DFT results

compound & symmetry & case & method & remark & result \\
\hline
Ba2NiTeO6 & Fm-3m & - & r2SCAN meta-GGA & not the ground state; doubtful: two programs disagree under PBEsol & mean nearest-neighbour (NN) spacing 2.143 Å; avg. NN distance at the Ni site (4 neighbors) 2.116 Å \\
Ag2O4SiZn & Pc, monoclinic & -3% (001) biaxial strain & DFT (PBEsol) & - & strain energy 7.501 meV/atom; half-trace of the in-plane stress tensor (compression negative) -3.032 GPa \\
AlGaPbSe4 & P4/nbm, tetragonal & same cell size and shape as PbGaAlS4 & HSE06 hybrid DFT & - & frequency of the lowest Γ-point optical mode (negative values denote imaginary frequencies) 24.14 cm⁻¹ \\
ordered Ca2Sn0.5Ge0.5P2 & Cm, monoclinic & - & r2SCAN meta-GGA & - & CBM effective mass 0.32 m_0 \\